DFT results

- MgIrZn (I4mm): r2SCAN meta-GGA formation enthalpy -0.3 eV/atom
- MgZr2As2 (P4/mbm): r2SCAN meta-GGA formation enthalpy -1.0 eV/atom